Compound & Case & Method & Remark & Result \\
\hline
one hafnium atom incorporated on the aluminum sublattice of IrAl at 2.2 Å below the Al/Ir-terminated (110) face & - & BEEF-vdW on rescaled rev-vdW-DF2 geometries & the same calculation in rev-vdW-DF2 missed its lab check on pure metals & substitution energy (Hf taken from solid Hf, Al returned to solid Al) -0.02 eV; segregation energy (from the like site 4.4 Å deep, negative if this site is favored) -0.34 eV \\
Al$_3$Ta(110) slab with one Sb atom substituted at the Ta site 1.3 Å below its Al-terminated surface & Sb moves off-site on relaxation & BEEF-vdW on rescaled rev-vdW-DF2 geometries & the same calculation in rev-vdW-DF2 missed its lab check on pure metals & substitution energy (Sb taken from gaseous SbH3 minus 3/2 H2, Ta returned to solid Ta) 0.55 eV; segregation energy (from the like site 4.0 Å deep, negative if this site is favored) -1.21 eV \\
F substituting for one Ti atom at a depth of 0.4 Å in Si/Ti-terminated TiSi(210) & axes b < c < a, F relaxes off the site & BEEF-vdW on rescaled rev-vdW-DF2 geometries & the same calculation in rev-vdW-DF2 missed its lab check on pure metals & substitution energy (F taken from gaseous HF minus ½ H2, Ti returned to solid Ti) 1.14 eV; segregation energy (from the like site 5.1 Å deep, negative if this site is favored) -2.97 eV \\
Al in place of one Ti atom 2.8 Å below the Si/Ti-terminated C54-TiSi2(131) surface & axes a < b < c & BEEF-vdW on rescaled rev-vdW-DF2 geometries & the same calculation in rev-vdW-DF2 missed its lab check on pure metals & substitution energy (Al taken from solid Al, Ti returned to solid Ti) 2.89 eV; segregation energy (from the like site 4.6 Å deep, negative if this site is favored) 0.22 eV \\
substitutional F impurity at a lattice site 4.3 Å beneath the (111) surface of Rh & - & r2SCAN+rVV10 on rescaled rev-vdW-DF2 geometries & the same calculation in rev-vdW-DF2 missed its lab check on pure metals; the slab may have a lower magnetic state & substitution energy (F taken from gaseous HF minus ½ H2, Rh returned to solid Rh) 3.78 eV \\
F substituting for one Ru atom at a depth of 2.1 Å in Al/Ru-terminated RuAl(110) & F moves off-site on relaxation & BEEF-vdW on rescaled rev-vdW-DF2 geometries & the same calculation in rev-vdW-DF2 missed its lab check on pure metals & substitution energy (F taken from gaseous HF minus ½ H2, Ru returned to solid Ru) 2.07 eV; segregation energy (from the like site 4.2 Å deep, negative if this site is favored) -0.52 eV \\
IrSi(011) slab with one As atom substituted at the Ir site 0.6 Å below its Si-terminated surface & lattice parameters b < a < c, As moves off the lattice site on relaxation & rev-vdW-DF2 & this method missed its lab check on pure metals & substitution energy (As taken from gaseous AsH3 minus 3/2 H2, Ir returned to solid Ir) -0.23 eV \\
single Sb_Mo defect on a site 2.3 Å under the stepped (321) surface of Mo & - & rev-vdW-DF2 & this method missed its lab check on pure metals & substitution energy (Sb taken from gaseous SbH3 minus 3/2 H2, Mo returned to solid Mo) -0.38 eV; segregation energy (from the like site 4.0 Å deep, negative if this site is favored) 0.20 eV \\
one Ni atom filling a single Mo vacancy 3.1 Å beneath the Si-terminated (112) facet of tetragonal-phase MoSi$_2$ & - & RPBE on rescaled rev-vdW-DF2 geometries & the same calculation in rev-vdW-DF2 missed its lab check on pure metals & substitution energy (Ni taken from ferromagnetic solid Ni, Mo returned to solid Mo) 1.27 eV; segregation energy (from the like site 5.0 Å deep, negative if this site is favored) -0.53 eV \\
F in place of one Ru atom 4.6 Å below the Ru(10-10) surface & - & r2SCAN+rVV10 on rescaled rev-vdW-DF2 geometries & the same calculation in rev-vdW-DF2 missed its lab check on pure metals & substitution energy (F taken from gaseous HF minus ½ H2, Ru returned to solid Ru) 4.38 eV \\
Mo substituting for one Co atom 4.0 Å beneath the (0001) surface of ferromagnetic Co & - & RPBE on rescaled rev-vdW-DF2 geometries & the same calculation in rev-vdW-DF2 missed its lab check on pure metals & substitution energy (Mo taken from solid Mo, Co returned to ferromagnetic solid Co) 0.71 eV \\
δ-Ni$_2$Si(100) slab in which one Si atom 3.5 Å below the Ni-terminated surface is replaced by Ge & shortest axis b, longest axis c & r2SCAN+rVV10 on rescaled rev-vdW-DF2 geometries & the same calculation in rev-vdW-DF2 missed its lab check on pure metals; the clean slab may be magnetic & substitution energy (Ge taken from solid Ge, Si returned to solid Si) 0.80 eV \\
P substituting for one Si atom in the outermost atomic layer of Si-terminated ZrSi$_2$(021) & axes c < a < b & RPBE on rescaled rev-vdW-DF2 geometries & the same calculation in rev-vdW-DF2 missed its lab check on pure metals & substitution energy (P taken from gaseous PH3 minus 3/2 H2, Si returned to solid Si) -1.08 eV; segregation energy (from the like site 5.6 Å deep, negative if this site is favored) -0.90 eV \\
N in place of one Co atom 4.3 Å below the Co/Si-terminated CoSi(100) surface & N relaxes off the site & RPBE on rescaled rev-vdW-DF2 geometries & the same calculation in rev-vdW-DF2 missed its lab check on pure metals; the clean slab may be magnetic & substitution energy (N taken from gaseous NH3 minus 3/2 H2, Co returned to ferromagnetic solid Co) 4.34 eV \\
C in place of one N atom in the top plane of the TiN(100) surface & - & BEEF-vdW on rescaled rev-vdW-DF2 geometries & the same calculation in rev-vdW-DF2 missed its lab check on pure metals; run without spin, though it may be magnetic & substitution energy (C taken from gaseous CH4 minus 2 H2, N returned to gaseous NH3 minus 3/2 H2) 2.00 eV; segregation energy (from the like site 4.3 Å deep, negative if this site is favored) 0.25 eV \\
Cu-substituted NiAl(110) (one Al replaced in the terminating Al/Ni plane) & - & BEEF-vdW on rescaled rev-vdW-DF2 geometries & the same calculation in rev-vdW-DF2 missed its lab check on pure metals & substitution energy (Cu taken from solid Cu, Al returned to solid Al) 1.19 eV; segregation energy (from the like site 4.2 Å deep, negative if this site is favored) 0.10 eV \\
Ti(0001) with one top-layer Ti atom replaced by Hf & - & r2SCAN+rVV10 on rescaled rev-vdW-DF2 geometries & the same calculation in rev-vdW-DF2 missed its lab check on pure metals; magnetic, but relaxed without spin & substitution energy (Hf taken from solid Hf, Ti returned to solid Ti) -0.01 eV \\
substitutional Cl on one Sc site 2.6 Å below the Sc-terminated ScSi(010) surface & axes c < a < b, Cl relaxes off the site & BEEF-vdW on rescaled rev-vdW-DF2 geometries & the same calculation in rev-vdW-DF2 missed its lab check on pure metals; run without spin, though it may be magnetic; a whole plane shifted sideways, so it may depend on the slab's size & substitution energy (Cl taken from gaseous HCl minus ½ H2, Sc returned to solid Sc) 3.85 eV \\
NbSi$_2$(10-12) slab with one Ta atom substituted at the Nb site 4.1 Å below its Si-terminated surface & - & r2SCAN+rVV10 on rescaled rev-vdW-DF2 geometries & the same calculation in rev-vdW-DF2 missed its lab check on pure metals & substitution energy (Ta taken from solid Ta, Nb returned to solid Nb) 0.22 eV \\
substitutional Zr on one Si site 1.4 Å below the Si-terminated NiSi$_2$(111) surface & - & r2SCAN+rVV10 on rescaled rev-vdW-DF2 geometries & the same calculation in rev-vdW-DF2 missed its lab check on pure metals; a host atom moved far off its site & substitution energy (Zr taken from solid Zr, Si returned to solid Si) 0.54 eV; segregation energy (from the like site 4.6 Å deep, negative if this site is favored) 0.11 eV \\
bromine substituting for a single rhodium atom 3.3 Å beneath the silicon-terminated (011) surface of RhSi in the MnP structure & shortest axis b, longest axis c & rev-vdW-DF2 & this method missed its lab check on pure metals; a whole plane shifted sideways, so it may depend on the slab's size; metastable, as a structure with a displaced host atom lies lower & substitution energy (Br taken from gaseous HBr minus ½ H2, Rh returned to solid Rh) 4.59 eV \\
PtSi(011) slab with one Br atom substituted at the Pt site 4.0 Å below its Si-terminated surface & shortest axis b, longest axis c & r2SCAN+rVV10 on rescaled rev-vdW-DF2 geometries & the same calculation in rev-vdW-DF2 missed its lab check on pure metals; metastable, as a structure with a displaced host atom lies over 1 eV lower & substitution energy (Br taken from gaseous HBr minus ½ H2, Pt returned to solid Pt) 5.78 eV \\
one titanium atom incorporated on the nickel sublattice of NiSi at 3.3 Å below the Ni/Si-terminated (010) face & shortest axis b, longest axis c & rev-vdW-DF2 & this method missed its lab check on pure metals & substitution energy (Ti taken from solid Ti, Ni returned to ferromagnetic solid Ni) 1.23 eV; segregation energy (from the like site 5.0 Å deep, negative if this site is favored) -0.12 eV \\
substitutional Rh on the Ta site in amorphous Ta$_2$N & unweighted average over sites & RPBE on r2SCAN geometries & not checked against measurements; a learned potential made the glass & substitution energy (against bulk Rh and bulk Ta) 0.77 eV \\